DFT results

compound	symmetry	system	method	result
Pt4AgPdGe2	Cm	-	PET-OMAD-S (machine-learned potential)	energy of mixing from Pt2PdGe and Pt2AgGe in the C2/m structure 3.057 meV/atom
orthorhombic PtCa2O4	No. 55	(100) slab, d_slab = 11.4 Å	HSE06	calculated smallest direct gap 1.707 eV